DFT results

vacant O site near the junction of HfO₂ with the (001) surface of Ge, 0.4 Å into the amorphous HfO2 from interface 1, the upper (001) face of Ge against HfO2, at a site bonded to 2 Ge + 1 Hf by HISS (remark: one site in one model; a nearby site is lower; a lower state of another sort isn't counted; includes a wider rearrangement of the stack; the carrier is trapped on other atoms nearby; a lower structure may be missing; a broken-symmetry spin state; the same calculation in HSE06 missed its lab check) => effective correlation energy U (charge +1) -0.40 eV
aqueous conversion of [TiO(H3SiO4)2(OH)2]²⁻ (distorted square pyramidal, singlet, ligand bound by 2 O, protonated at O ×6) to [Ti(H3SiO4)2(OH)4]²⁻ (octahedral, singlet, ligand bound by 2 O, protonated at O ×6), balanced by liquid water; ligand, in any protonation state: silicate by PBE0-D3(BJ)/SMD//B3LYP-D4 with no outer waters (remark: not checked against measurements) => standard Gibbs energy change at 25 °C 12.1 kJ/mol